Simulation summary

* fluorinated wurtzite ZnO(10-10) with 11.9 F per nm², surface Zn atom (bonded to 2 O and 2 F, and to O of the adsorbate; 2.6 Å below the adsorbate-free surface's top heavy atom) beside reacted acetylacetone (enol) (split into C5H7O2 (on Zn) and H (on O)), coverage 0.75 × 10¹⁴ cm⁻²: HSE06 ΔSCF on r2SCAN+rVV10 geometries (remark: its lab check passed, but had no case like this; the surface is metastable, as it has a lower form; its calibration, in a metal, may not carry over; other products may be lower) Zn 2p3/2 binding energy (referenced to the vacuum level of the adsorbate-free surface, calibrated to one measured line) 1028.83 eV
* InGaZnO4 (amorphous, 6.9 surface OH per nm²), surface Zn atom (bonded to 4 O; 2.5 Å below the adsorbate-free surface's top heavy atom) beside the adsorbed product of the step O-AlEt2* + H2O → O-AlEt(OH)* + C2H6 (earlier: AlEt3 monomer binds at O-H and loses Et as C2H6), coverage 0.86 × 10¹⁴ cm⁻²: HSE06 ΔSCF on r2SCAN+rVV10 geometries (remark: its lab check passed, but had no case like this; one small patch, and a learned potential made the glass; the surface is metastable, as it has a lower form; its calibration, in a metal, may not carry over; the product may have lower forms) Zn 2p3/2 binding energy (referenced to the vacuum level of the adsorbate-free surface, calibrated to one measured line) 1026.12 eV
* chlorinated alpha-Al2O3 (0001) with 5.1 terminal Cl per nm² plus 5.1 bridging OH per nm², Zn atom (in C2H5Zn; bonded to C, and to 2 O of the surface) of the adsorbed product of the step O-H* + ZnEt2 → O-ZnEt* + C2H6, coverage 0.73 × 10¹⁴ cm⁻²: r2SCAN ΔSCF on r2SCAN+rVV10 geometries (remark: its lab check passed, but had no case like this; its calibration, in a metal, may not carry over; the product may have lower forms) Zn 2p3/2 binding energy (referenced to the vacuum level of the adsorbate-free surface, calibrated to one measured line) 1028.94 eV